Formula	Symmetry	Case	Theory	Result
Ge5C3	P3m1	at 12 GPa	r2SCAN	mean density of states in a window of roughly ±0.2 eV centred on E_F 0.236 states/eV per atom
cubic MgLiF₃	Pm3̄m	-	r2SCAN	theoretical minimum direct band gap 7.329 eV